Calculated properties

BCl3/Si0.5Ge0.5(100) with OH bonded to the dimer Si and H bonded to the dimer Ge, alternating from side to side along the row, coverage 0.82 × 10¹⁴ cm⁻², molecular state / RPBE-D3//r²SCAN+rVV10 (remark: not checked against measurements; one random arrangement of the alloy) / E_ad (negative values indicate attraction to the surface) -0.63 eV
octafluorocyclobutane adsorbed on amorphous SiO2 with 4.1 OH per nm², coverage 0.69 per nm², intact / r²SCAN+rVV10 (remark: this method missed its lab check; one small patch, and a learned potential made the glass; the surface is metastable, as it has a lower form) / E_ad (negative values indicate attraction to the surface) -0.62 eV
cyclo[CH2CH2CH2CH2CH2CH2CHCH](ads) on Ru(0001) / RPBE//rev-vdW-DF2 (remark: the same calculation in rev-vdW-DF2 missed its lab check) / adsorption energy, with more negative values meaning stronger binding -0.31 eV / energy of formation from CH4(g) and H2(g) 7.76 eV
AlCl3 on hydroxylated m-HfO2(-111) (2.3 terminal OH, 2.3 bridging OH, 2.3 H2O per nm²), coverage 0.76 × 10¹⁴ cm⁻², molecular state / RPA@PBEsol//r²SCAN+rVV10 (remark: not checked against measurements; counts from the monomer, though the vapour can be largely dimers; a bond of the surface opens) / E_ad (negative values indicate attraction to the surface) -2.66 eV